Computed values

| Formula | Functional | Remark | Result |
|---|---|---|---|
| AlInN2(100) (Pmc21) [wurtzite (11-20)] on BaWO4(001) (I41/a) | r2SCAN+rVV10 with HSE06 band edges | - | valence offset (film less substrate) 2.50 eV; conduction offset (film less substrate) -1.20 eV |
| Ba2In2O5(100) (Ima2) on SrTiO3(100) (Pm-3m) | r2SCAN+rVV10 with HSE06 band edges | - | valence offset (film less substrate) 0.390 eV; conduction offset (film less substrate) -0.766 eV |
| YSi2(10-10) (P6/mmm)/LaTe(100) (Fm-3m) interface | r2SCAN+rVV10 | - | work of separation 1.26 J/m²; shortest distance across 2.88 Å; contact potential 1.78 eV |
| monolayer MoTe2 stacked on monolayer PtS2 | r2SCAN+rVV10 with HSE06 band edges | this method failed a lab check: barrier for holes | hole barrier from the lower sheet into the upper -1.66 eV |